With CHGNet 0.3.0 (machine-learned potential), we obtain for a (110)-oriented surface of CrGeO4 (I4_1md) (d_slab = 6.6 Å) a γ_surf of 0.69 J m-2.

Calculations on the (001) surface of Rh4Pd (Immm) (13.5 Å film) with r2SCAN+D3(BJ) yield a γ_surf of 3.13 J m-2.